Compound; Space group; System; Functional; Result
tetragonal As2Pd4Sc; P4_2/mnm; (001) face, 6.0 Å thin film; DFT-PBEsol; surface energy 1.35 J/m2
trigonal Au3BiIn4Sn; P3m1; Pb_In (site 2 of 4), site fraction 1/16; PET-MAD-S 1.6 (machine-learned potential); substitution energy 0.31 eV